DFT results

intermetallic LiTl (Fd-3m, #227) was studied in r2SCAN, where its ΔHf equals -0.19 eV/atom. Measurements on LiTl (B2, Pm-3m) find a formation enthalpy of -53.6 kJ/mol.

Within r²SCAN+D4, α-titanium nitride bromide is found to have a ΔHf of -1.65 eV/atom.

Ba2AsCl (R-3m, #166) was studied in HSEsol, where its ΔHf equals -1.91 eV/atom.

Within r2SCAN, Ni2SrSi2N (I4/mmm, #139) is found to have a ΔHf of -0.82 eV/atom.

Within r²SCAN+rVV10, NiAs-type magnesium monosulfide is found to have a ΔHf of -1.67 eV/atom. When MgS (Fm-3m) is measured, the formation enthalpy is -84.39 kcal/mol (298 K).

Within r2SCAN, trirutile iron(III) tellurate is found to have a ΔHf of -1.43 eV/atom.

Within r2SCAN, Sr2NiSi3 (strontium nickel silicide) (P-62m, #189) is found to have a ΔHf of -0.53 eV/atom.

Within r2SCAN, Y2S3 (diyttrium trisulfide) (R-3c, #167) is found to have a ΔHf of -2.39 eV/atom. Experimentally, Y2S3 (P21/m) has a formation enthalpy of -1180 kJ/mol (298 K).

CsAsF4 (cesium tetrafluoroarsenite) (P2_1, #4) was studied in PBE0, where its ΔHf equals -2.50 eV/atom.

Within r2SCAN, intermetallic BaAg2Sn2 (I4/mmm, #139) is found to have a ΔHf of -0.43 eV/atom.

NdTmTe3 (neodymium thulium telluride) (Pnma, #62) was studied in r²SCAN+rVV10, where its ΔHf equals -1.59 eV/atom.

intermetallic Li3Mg4Zn2 (P-3m1, #164) was studied in r2SCAN, where its ΔHf equals -0.13 eV/atom.